crystal; case; functional; remark; QTAIM charge of the reacting W atom at the transition state [e]; QTAIM charge of the reacting C atom at the transition state [e]; QTAIM charge of the reacting H atom at the transition state [e]
clean W(110); "reaction Mo(NMe2)4 → C8H23MoN4* + H* (by C-H scission; Mo(NMe2)4 = tetrakis(dimethylamido)molybdenum), 1.13 nm² cell"; r2SCAN+rVV10; other bonds change too; 0.19; 0.10; -0.10